Computed values

[PBEsol] AuCuO [Cmme]: calculated electronic band gap = 0.18 eV